Relaxed structures from a DFT study of Se on Ge's site at the 30° Shockley partial in Ge (Fd-3m)

They can include metastable forms and reference structures, such as a clean host or a free molecule. Learned potentials proposed many of the starting structures, and made any amorphous part.

The defect in the dipole's cell (Ge575Se), relaxed in r2SCAN:
576
Lattice="21.4749 -19.7064 0.976 20.3655 19.7064 -0.8394 0 0 16.0607" pbc="T T T"
Ge 12.51 9.426 -0.329
Ge 28.77 10.241 -0.293
Ge 17.222 6.144 -0.157
Ge 26.49 6.956 -0.184
Ge 26.468 9.405 -0.2
Ge 14.849 10.241 -0.216
Ge 14.873 12.714 -0.198
Ge 17.278 3.685 -0.085
Ge 24.24 3.679 -0.063
Ge 24.185 6.133 -0.128
Ge 19.544 6.956 -0.128
Ge 19.524 9.414 -0.148
Ge 21.844 10.231 -0.145
Ge 21.852 12.689 -0.12
Ge 17.216 13.517 -0.131
Ge 24.167 13.51 -0.149
Ge 17.278 15.979 -0.057
Ge 24.206 15.967 -0.084
Ge 21.937 2.855 -0.037
Ge 19.618 16.806 -0.033
Ge 19.743 -0.419 0.099
Ge 26.607 -0.438 0.14
Ge 15.199 0.404 0.08
Ge 22.043 0.399 0.085
Ge 19.885 -2.875 0.202
Ge 12.935 -0.431 0.155
Ge 24.549 -3.707 0.251
Ge 12.968 -2.903 0.286
Ge 26.861 -2.882 0.295
Ge 29.321 -6.952 0.442
Ge 10.745 -6.306 0.452
Ge 10.74 -3.899 0.454
Ge 31.642 -3.604 0.488
Ge 8.41 -7.032 0.575
Ge 31.654 -6.094 0.553
Ge 6.141 -2.898 0.694
Ge 34.016 -2.846 0.869
Ge 6.207 -0.412 0.868
Ge 3.952 0.427 0.961
Ge 41.282 -0.427 1.083
Ge 38.991 0.417 1.133
Ge 4.234 2.885 1.193
Ge 34.213 -0.395 1.31
Ge 6.603 3.686 1.278
Ge 6.647 6.153 1.369
Ge 34.548 3.769 1.479
Ge 34.577 6.205 1.524
Ge 8.996 6.939 1.586
Ge 29.952 6.981 1.647
Ge 32.252 2.967 1.701
Ge 29.943 9.428 1.677
Ge 11.344 10.267 1.653
Ge 9.601 -0.656 1.788
Ge 11.435 2.81 1.756
Ge 13.754 3.671 1.839
Ge 13.71 6.137 1.754
Ge 27.654 6.148 1.815
Ge 16.039 6.959 1.832
Ge 16.026 9.424 1.806
Ge 25.311 10.224 1.817
Ge 25.312 12.673 1.839
Ge 18.454 2.861 1.95
Ge 27.696 3.698 1.881
Ge 20.71 6.134 1.891
Ge 23.023 6.952 1.879
Ge 22.999 9.406 1.86
Ge 18.357 10.235 1.855
Ge 18.374 12.696 1.879
Ge 20.701 13.514 1.896
Ge 23.077 16.803 1.947
Ge 25.401 2.86 1.953
Ge 20.767 3.678 1.957
Ge 20.755 15.973 1.965
Ge 16.285 -0.42 2.142
Ge 23.189 -0.423 2.12
Ge 30.018 -0.401 2.097
Ge 11.749 0.382 2.135
Ge 18.584 0.406 2.107
Ge 25.464 0.405 2.11
Ge 18.768 -16.819 2.173
Ge 21.09 -15.987 2.157
Ge 21.137 -13.529 2.237
Ge 21.058 -3.696 2.223
Ge 16.418 -2.877 2.23
Ge 23.366 -2.877 2.236
Ge 16.52 -12.69 2.291
Ge 23.463 -12.71 2.259
Ge 16.52 -10.24 2.323
Ge 23.477 -10.249 2.297
Ge 18.831 -9.422 2.288
Ge 18.805 -6.969 2.281
Ge 25.791 -6.973 2.335
Ge 14.169 -6.169 2.342
Ge 21.117 -6.152 2.275
Ge 14.126 -3.714 2.291
Ge 28.071 -3.687 2.345
Ge 11.891 -9.469 2.443
Ge 25.806 -9.436 2.35
Ge 28.119 -6.151 2.422
Ge 9.581 -3.013 2.428
Ge 30.392 -2.824 2.433
Ge 32.194 0.617 2.357
Ge 30.49 -10.281 2.52
Ge 11.878 -7.028 2.47
Ge 32.837 -6.955 2.587
Ge 7.253 -6.221 2.6
Ge 7.276 -3.782 2.646
Ge 35.186 -6.166 2.779
Ge 7.58 0.373 2.794
Ge 35.233 -3.699 2.853
Ge 37.604 -2.899 2.934
Ge 2.837 -0.429 2.956
Ge 0.555 0.416 3.005
Ge 37.884 -0.439 3.137
Ge 35.625 0.402 3.21
Ge 7.803 2.821 3.267
Ge 35.7 2.884 3.419
Ge 33.422 7.013 3.55
Ge 10.175 6.079 3.63
Ge 10.172 3.582 3.689
Ge 31.086 3.877 3.665
Ge 31.086 6.284 3.674
Ge 12.51 6.937 3.734
Ge 12.513 9.421 3.689
Ge 28.784 10.232 3.715
Ge 26.497 6.968 3.83
Ge 26.473 9.417 3.816
Ge 14.851 10.237 3.803
Ge 14.874 12.708 3.822
Ge 14.947 2.855 3.893
Ge 28.858 2.884 3.885
Ge 17.27 3.679 3.935
Ge 17.215 6.14 3.861
Ge 24.191 6.138 3.888
Ge 19.539 6.954 3.889
Ge 19.523 9.413 3.866
Ge 21.843 10.232 3.87
Ge 21.858 12.691 3.893
Ge 17.215 13.513 3.89
Ge 24.178 13.51 3.864
Ge 24.226 15.97 3.925
Ge 21.941 2.861 3.981
Ge 24.243 3.684 3.954
Ge 17.273 15.974 3.963
Ge 19.611 16.804 3.986
Ge 19.767 -0.416 4.121
Ge 26.627 -0.416 4.134
Ge 15.074 0.402 4.131
Ge 22.055 0.406 4.117
Ge 28.895 0.417 4.089
Ge 22.225 -16.818 4.154
Ge 17.635 -15.978 4.202
Ge 24.563 -15.988 4.185
Ge 17.589 -3.697 4.24
Ge 19.889 -2.871 4.22
Ge 12.766 -0.456 4.234
Ge 17.671 -13.522 4.277
Ge 24.621 -13.527 4.27
Ge 19.986 -12.701 4.254
Ge 26.96 -12.715 4.342
Ge 19.991 -10.243 4.291
Ge 15.363 -9.423 4.341
Ge 22.311 -9.427 4.3
Ge 15.341 -6.973 4.338
Ge 22.289 -6.969 4.292
Ge 17.646 -6.15 4.289
Ge 24.61 -6.155 4.326
Ge 24.553 -3.697 4.266
Ge 12.97 -2.904 4.308
Ge 26.868 -2.866 4.314
Ge 13.064 -10.264 4.42
Ge 26.984 -10.246 4.372
Ge 29.324 -9.433 4.499
Ge 29.33 -6.949 4.455
Ge 10.697 -6.176 4.475
Ge 10.682 -3.713 4.486
Ge 31.677 -3.602 4.497
Ge 8.405 -7.026 4.587
Ge 31.669 -6.095 4.555
Ge 6.186 -2.93 4.7
Ge 6.404 -0.462 4.814
Ge 34.075 -2.861 4.862
Ge 4.104 0.406 4.923
Ge 32.304 0.628 4.931
Ge 41.251 -0.43 5.136
Ge 34.457 -0.423 5.198
Ge 38.975 0.417 5.188
Ge 4.26 2.875 5.196
Ge 6.619 3.678 5.273
Ge 34.587 3.782 5.446
Ge 6.658 6.149 5.373
Ge 34.593 6.218 5.527
Ge 32.294 2.991 5.563
Ge 9.002 6.939 5.596
Ge 29.939 7.032 5.712
Ge 29.936 9.463 5.721
Ge 11.344 10.273 5.667
Ge 11.403 2.792 5.788
Ge 13.698 6.126 5.776
Ge 27.654 6.158 5.834
Ge 16.024 9.417 5.824
Ge 25.31 10.222 5.836
Ge 13.735 3.653 5.861
Ge 27.699 3.705 5.888
Ge 20.712 6.138 5.906
Ge 16.031 6.951 5.851
Ge 23.025 6.954 5.894
Ge 22.999 9.407 5.875
Ge 18.357 10.229 5.871
Ge 18.379 12.69 5.893
Ge 25.306 12.671 5.863
Ge 20.706 13.512 5.909
Ge 30.275 -0.359 6.003
Ge 18.46 2.864 5.965
Ge 25.408 2.866 5.971
Ge 20.77 3.682 5.975
Ge 20.764 15.971 5.973
Ge 23.089 16.805 5.954
Ge 16.316 -0.42 6.116
Ge 23.223 -0.417 6.145
Ge 18.602 0.41 6.103
Ge 25.516 0.411 6.137
Ge 18.764 -16.815 6.188
Ge 21.087 -15.982 6.176
Ge 21.063 -3.689 6.241
Ge 16.423 -2.876 6.239
Ge 21.138 -13.522 6.254
Ge 16.533 -12.679 6.298
Ge 23.463 -12.7 6.277
Ge 16.527 -10.23 6.337
Ge 23.482 -10.238 6.312
Ge 18.838 -9.415 6.304
Ge 18.81 -6.961 6.3
Ge 25.805 -6.957 6.349
Ge 21.122 -6.145 6.293
Ge 14.132 -3.713 6.313
Ge 23.375 -2.872 6.254
Ge 11.573 0.355 6.258
Ge 11.892 -9.46 6.431
Ge 25.813 -9.423 6.367
Ge 11.884 -7.025 6.435
Ge 14.175 -6.166 6.35
Ge 28.138 -6.131 6.432
Ge 28.101 -3.659 6.356
Ge 30.437 -2.801 6.428
Ge 30.493 -10.28 6.535
Ge 32.835 -6.947 6.605
Ge 7.247 -6.231 6.624
Ge 9.547 -3.002 6.577
Ge 7.254 -3.793 6.697
Ge 35.186 -6.167 6.8
Ge 35.237 -3.7 6.878
Ge 2.912 -0.427 6.916
Ge 7.39 0.411 6.92
Ge 37.598 -2.894 6.954
Ge 0.632 0.417 6.976
Ge 37.809 -0.425 7.177
Ge 35.533 0.454 7.243
Ge 9.527 -0.65 7.254
Ge 7.765 2.844 7.302
Ge 35.678 2.92 7.429
Ge 31.139 3.747 7.622
Ge 10.165 6.086 7.65
Ge 33.433 7.023 7.556
Ge 10.153 3.591 7.711
Ge 31.131 6.196 7.664
Ge 12.509 9.43 7.707
Ge 28.769 10.248 7.742
Ge 12.502 6.944 7.752
Ge 26.469 9.407 7.834
Ge 14.851 10.238 7.82
Ge 14.877 12.708 7.839
Ge 14.961 2.854 7.906
Ge 28.871 2.897 7.89
Ge 17.276 3.688 7.948
Ge 17.221 6.146 7.876
Ge 24.187 6.136 7.905
Ge 19.543 6.959 7.905
Ge 26.493 6.958 7.851
Ge 19.523 9.417 7.885
Ge 21.844 10.233 7.887
Ge 21.851 12.691 7.913
Ge 17.22 13.512 7.901
Ge 24.167 13.511 7.884
Ge 24.205 15.968 7.948
Ge 29.097 0.453 8.04
Ge 21.944 2.858 7.996
Ge 24.247 3.682 7.972
Ge 17.286 15.972 7.971
Ge 19.627 16.805 7.997
Ge 19.754 -0.414 8.141
Ge 26.78 -0.403 8.117
Ge 15.19 0.405 8.116
Ge 22.059 0.404 8.135
Ge 22.245 -16.817 8.159
Ge 17.631 -15.975 8.216
Ge 24.58 -15.988 8.188
Ge 19.889 -2.869 8.236
Ge 12.928 -0.431 8.189
Ge 17.671 -13.517 8.29
Ge 24.629 -13.526 8.277
Ge 19.988 -12.697 8.27
Ge 19.998 -10.238 8.306
Ge 22.318 -9.419 8.317
Ge 22.301 -6.96 8.306
Ge 17.64 -6.145 8.306
Ge 24.624 -6.143 8.341
Ge 17.586 -3.689 8.256
Ge 24.573 -3.682 8.279
Ge 12.966 -2.902 8.317
Ge 26.898 -2.857 8.329
Ge 26.969 -12.72 8.351
Ge 13.051 -10.239 8.433
Ge 26.989 -10.246 8.385
Ge 15.362 -9.422 8.355
Ge 15.334 -6.972 8.355
Ge 29.326 -9.428 8.513
Ge 29.329 -6.942 8.473
Ge 10.744 -6.304 8.484
Ge 10.738 -3.898 8.486
Ge 31.666 -3.586 8.52
Ge 8.408 -7.027 8.609
Ge 31.666 -6.084 8.574
Ge 6.142 -2.9 8.726
Ge 34.056 -2.857 8.878
Ge 6.202 -0.413 8.902
Ge 3.947 0.427 8.995
Ge 41.329 -0.43 9.111
Ge 39.058 0.419 9.146
Ge 34.385 -0.409 9.228
Ge 4.234 2.885 9.225
Ge 6.603 3.688 9.309
Ge 6.648 6.156 9.4
Ge 34.588 3.794 9.477
Ge 34.6 6.227 9.539
Ge 32.272 3.072 9.649
Ge 8.996 6.944 9.616
Ge 29.956 7.006 9.689
Ge 29.943 9.445 9.72
Ge 11.341 10.284 9.686
Ge 9.596 -0.656 9.822
Ge 11.433 2.81 9.788
Ge 13.709 6.138 9.786
Ge 27.667 6.146 9.847
Ge 16.026 9.425 9.842
Ge 13.752 3.672 9.87
Ge 27.719 3.692 9.916
Ge 20.71 6.135 9.922
Ge 16.037 6.96 9.866
Ge 23.024 6.953 9.911
Ge 23 9.407 9.892
Ge 18.356 10.236 9.888
Ge 25.312 10.223 9.851
Ge 18.373 12.698 9.915
Ge 25.312 12.673 9.872
Ge 20.7 13.516 9.93
Ge 32.35 0.684 10.037
Ge 18.456 2.862 9.98
Ge 25.425 2.86 9.979
Ge 20.769 3.679 9.988
Ge 20.754 15.974 10
Ge 23.076 16.805 9.981
Ge 23.287 -0.413 10.133
Ge 18.582 0.407 10.137
Ge 25.603 0.41 10.127
Ge 18.785 -16.815 10.188
Ge 21.102 -15.982 10.182
Ge 16.283 -0.42 10.173
Ge 30.139 -0.36 10.162
Ge 11.743 0.382 10.167
Ge 21.145 -13.522 10.265
Ge 16.539 -12.673 10.315
Ge 23.47 -12.703 10.289
Ge 23.485 -10.24 10.327
Ge 18.842 -9.411 10.317
Ge 18.816 -6.958 10.31
Ge 21.13 -6.14 10.305
Ge 14.126 -3.711 10.322
Ge 21.074 -3.684 10.252
Ge 16.419 -2.876 10.261
Ge 23.389 -2.868 10.267
Ge 16.531 -10.226 10.35
Ge 25.814 -9.424 10.381
Ge 25.805 -6.958 10.366
Ge 14.171 -6.166 10.373
Ge 28.098 -3.661 10.382
Ge 11.895 -9.462 10.475
Ge 11.88 -7.023 10.503
Ge 28.135 -6.131 10.454
Ge 9.579 -3.013 10.46
Ge 30.427 -2.802 10.466
Ge 30.49 -10.273 10.553
Ge 32.831 -6.93 10.629
Ge 7.253 -6.223 10.637
Ge 7.276 -3.783 10.68
Ge 35.187 -6.159 10.812
Ge 7.575 0.373 10.827
Ge 35.234 -3.689 10.892
Ge 37.613 -2.902 10.961
Ge 2.834 -0.428 10.999
Ge 37.958 -0.448 11.141
Ge 0.552 0.416 11.052
Ge 35.721 0.419 11.167
Ge 7.801 2.822 11.299
Ge 35.726 2.894 11.421
Ge 33.436 7.008 11.573
Ge 10.171 3.584 11.72
Ge 31.078 3.857 11.654
Ge 10.174 6.082 11.66
Ge 31.104 6.276 11.704
Ge 12.51 9.428 11.719
Ge 12.508 6.941 11.764
Ge 26.475 9.412 11.847
Ge 14.847 10.244 11.836
Ge 28.786 10.228 11.758
Ge 14.947 2.854 11.922
Ge 28.865 2.852 11.927
Ge 17.215 6.139 11.891
Ge 24.196 6.133 11.916
Ge 19.539 6.954 11.92
Ge 26.502 6.961 11.861
Ge 19.522 9.414 11.898
Ge 21.843 10.232 11.901
Ge 14.868 12.717 11.86
Ge 21.858 12.691 11.925
Ge 17.21 13.518 11.925
Ge 24.177 13.511 11.896
Ge 21.95 2.859 12.005
Ge 17.27 3.679 11.964
Ge 24.254 3.678 11.981
Ge 17.265 15.98 12.002
Ge 24.225 15.97 11.958
Ge 19.604 16.806 12.022
Ge 19.791 -0.415 12.131
Ge 22.089 0.404 12.117
Ge 22.224 -16.817 12.186
Ge 17.659 -15.972 12.219
Ge 24.563 -15.987 12.217
Ge 19.896 -2.87 12.246
Ge 26.762 -0.39 12.183
Ge 15.071 0.401 12.16
Ge 17.68 -13.516 12.302
Ge 24.621 -13.525 12.301
Ge 19.994 -12.696 12.284
Ge 19.997 -10.237 12.321
Ge 22.317 -9.42 12.331
Ge 22.298 -6.961 12.322
Ge 17.649 -6.149 12.318
Ge 17.593 -3.695 12.268
Ge 24.575 -3.684 12.296
Ge 12.969 -2.905 12.339
Ge 12.764 -0.457 12.264
Ge 29.08 0.406 12.266
Ge 26.96 -12.712 12.373
Ge 13.068 -10.266 12.45
Ge 26.985 -10.241 12.403
Ge 15.367 -9.422 12.37
Ge 15.344 -6.972 12.368
Ge 24.621 -6.145 12.359
Ge 26.894 -2.848 12.356
Ge 29.323 -9.423 12.53
Ge 29.328 -6.937 12.495
Ge 10.698 -6.177 12.508
Ge 10.682 -3.714 12.518
Ge 8.406 -7.029 12.626
Ge 31.66 -6.061 12.6
Ge 31.63 -3.555 12.583
Se 32.479 0.677 12.565
Ge 6.184 -2.929 12.733
Ge 6.401 -0.461 12.849
Ge 34.043 -2.845 12.888
Ge 4.1 0.406 12.962
Ge 34.579 -0.413 13.152
Ge 41.226 -0.427 13.184
Ge 38.938 0.417 13.243
Ge 4.256 2.876 13.229
Ge 6.617 3.679 13.304
Ge 6.656 6.15 13.404
Ge 34.641 3.768 13.471
Ge 32.329 3.039 13.557
Ge 34.592 6.212 13.557
Ge 9.001 6.941 13.626
Ge 11.341 10.277 13.697
Ge 11.403 2.792 13.817
Ge 13.698 6.125 13.804
Ge 29.95 6.992 13.753
Ge 29.944 9.435 13.757
Ge 13.736 3.653 13.89
Ge 27.704 3.691 13.929
Ge 20.713 6.134 13.933
Ge 27.655 6.143 13.865
Ge 23.026 6.95 13.921
Ge 16.031 6.951 13.881
Ge 16.023 9.418 13.853
Ge 22.999 9.404 13.904
Ge 18.355 10.23 13.901
Ge 25.31 10.22 13.864
Ge 18.377 12.692 13.925
Ge 25.306 12.669 13.892
Ge 20.704 13.514 13.94
Ge 18.461 2.861 13.991
Ge 25.409 2.857 14.001
Ge 20.772 3.678 13.998
Ge 20.76 15.973 14.006
Ge 23.086 16.805 13.985
Ge 16.322 -0.422 14.137
Ge 18.611 0.407 14.116
Ge 25.517 0.4 14.144
Ge 18.755 -16.817 14.221
Ge 21.081 -15.985 14.208
Ge 23.224 -0.421 14.154
Ge 21.133 -13.526 14.286
Ge 16.537 -12.687 14.328
Ge 23.459 -12.704 14.308
Ge 23.478 -10.244 14.343
Ge 18.837 -9.42 14.334
Ge 18.808 -6.965 14.329
Ge 21.121 -6.149 14.322
Ge 14.133 -3.716 14.343
Ge 21.064 -3.692 14.268
Ge 16.424 -2.879 14.266
Ge 23.375 -2.876 14.28
Ge 11.576 0.356 14.288
Ge 16.524 -10.236 14.367
Ge 25.807 -9.428 14.398
Ge 25.801 -6.964 14.383
Ge 14.175 -6.171 14.38
Ge 28.113 -3.654 14.393
Ge 30.445 -0.212 14.362
Ge 11.893 -9.471 14.462
Ge 11.884 -7.033 14.466
Ge 28.127 -6.126 14.472
Ge 30.407 -2.702 14.524
Ge 30.49 -10.278 14.565
Ge 32.825 -6.941 14.64
Ge 9.548 -3.002 14.608
Ge 7.246 -6.229 14.657
Ge 7.254 -3.792 14.728
Ge 35.17 -6.147 14.83
Ge 35.212 -3.671 14.919
Ge 7.396 0.412 14.949
Ge 37.577 -2.888 14.992
Ge 2.899 -0.426 14.953
Ge 0.613 0.416 15.019
Ge 37.709 -0.414 15.224
Ge 9.531 -0.65 15.283
Ge 7.766 2.845 15.332
Ge 35.394 0.474 15.351
Ge 35.664 2.927 15.495
Ge 33.417 6.986 15.592
Ge 10.154 3.591 15.741
Ge 31.121 3.595 15.7
Ge 10.165 6.086 15.679
Ge 31.131 6.095 15.694
Ge 12.504 6.941 15.78
Ge 28.813 2.813 15.943
Ge 14.963 2.853 15.933
Ge 28.87 0.357 16.119
Ge 22.236 -16.819 16.194
Ge 24.573 -15.99 16.22
Ge 17.626 -15.981 16.255
Ge 17.661 -13.524 16.328
Ge 24.625 -13.529 16.308
Ge 19.979 -12.705 16.303
Ge 19.989 -10.248 16.338
Ge 22.308 -9.431 16.347
Ge 22.287 -6.974 16.338
Ge 17.634 -6.154 16.336
Ge 17.582 -3.696 16.285
Ge 26.965 -12.724 16.382
Ge 26.984 -10.253 16.415
Ge 15.353 -9.439 16.386
Ge 15.328 -6.985 16.385
Ge 24.606 -6.162 16.372
Ge 13.041 -10.265 16.464
Ge 29.32 -9.435 16.544
